DFT results

Q: What does PBEsol give for ordered Cd0.6Hg0.4S in #44?
A: The volume is 25.1 Å³/atom.

Task: estimate the PBEsol result for Ni3Cu2Zn3 in Immm (-3% biaxial strain in the (001) plane).
Answer: density of states within about 0.2 eV of the Fermi level 0.342 states/eV per atom, energy relative to the unstrained cell 25.46 meV/atom and mean in-plane stress, positive in tension -12.41 GPa

Q: What does r²SCAN+SOC give for Pb2Al6Mn in #189?
A: The magnetic moment is 0.12 μB/atom.

Q: What does PET-OMat-S (machine-learned potential) give for Al3Au4La in #123?
A: The volume is 20.4 Å³/atom.

Q: What does r2SCAN give for AuPt4Mn5 in #123 (spins ferromagnetic)?
A: The volume is 15.3 Å³/atom.

Task: estimate the GW (G₀W₀@r²SCAN) result for InLi2AgF6 in #146 (on the lattice of NaLi2InF6).
Answer: computed band gap 5.30 eV

Task: estimate the r2SCAN result for 2H-BaNiO3 in P63/mmc (-2% biaxial strain in the (0001) plane) (remark: doubtful: two programs disagree under PBEsol).
Answer: energy relative to the unstrained cell 8.651 meV/atom

Q: What does PBEsol give for BiIrCa2O6 in #148?
A: The formation energy is -1.80 eV/atom.

Q: What does PBEsol give for PtCo2Mo in #139 (at 7.5 GPa)?
A: The magnetic moment is 0.00 μB/atom.

Task: estimate the HSE06 result for CaCdNb4O12 in C2/m.
Answer: computed smallest direct gap 4.919 eV

Q: What does PBEsol give for ZnCd2Te3 in #156?
A: The density is 5.805 g/cm³, the mean distance to the nearest neighbour is 2.727 Å, the lattice constant a is 4.486 Å, the lattice constant c is 22.09 Å and the mean distance from the Te site to its 4 nearest neighbours is 2.754 Å.

Task: estimate the r2SCAN result for AgCu4NiAl2 in Pm.
Answer: mean distance from the Al site to its 12 nearest neighbours 2.616 Å

Q: What does r2SCAN give for Al7Cu2Nb2Ta in #8?
A: The mean distance from the Cu site to its 12 nearest neighbours is 2.767 Å.

Task: estimate the r²SCAN+rVV10 result for WTiSSe2Te in P3m1.
Answer: volume 22.0 Å³/atom

Task: estimate the PBEsol result for IrNb5 in #65 (at 12 GPa).
Answer: density of states within about 0.2 eV of the Fermi level 0.565 states/eV per atom

Task: estimate the HSE06 result for FeAc2NaSe6 in #225.
Answer: computed band gap 0.00 eV